We ran harmonic transition-state theory on rev-vdW-DF2 on the reaction of adsorbed SiI with adsorbed H to give adsorbed HI and adsorbed Si on the Si-terminated (112) surface of tetragonal MoSi2 (remark: this method missed its lab check on barriers; the surface itself rearranges; only an estimate, as no saddle converged) and found that its log10 of the forward reaction rate per site in s⁻¹ at unit coverages and 200 °C is 0.4, its log10 of the forward reaction rate per site in s⁻¹ at unit coverages and 300 °C is 2.6 and its log10 of the forward reaction rate per site in s⁻¹ at unit coverages and 400 °C is 4.2.
When an O atom (bonded to 2 In and 1 Ga; 2.77 Å from the defect) at an O vacancy holding one H (charge -1; as H on metal; the missing O was bonded to 3 In; nearest metals In at 1.5 Å, In at 2.2 Å, Ga at 2.5 Å, In at 2.7 Å and In at 3.5 Å) in amorphous In-Ga-Zn oxide (In:Ga:Zn = 3:1:2) is calculated with HSE06 on r2SCAN geometries (remark: such values missed their lab check; a learned potential made the glass; it may ionize in a larger cell; metals trap two of the electrons, and in HSE06 such forms are almost never as stable as charge +1; includes a lasting rearrangement of the glass), the ¹⁷O quadrupole coupling C_Q (eQV_zz/h) is 5.18 MHz.